Calculated properties

- TiHfSi4 (space group F222): PBEsol energy of formation -0.6 eV per atom
- rhombohedral ordered In1.5Ga0.5O3 (space group #155): SevenNet-0+D3(BJ) (machine-learned potential) energy of formation -1.7 eV per atom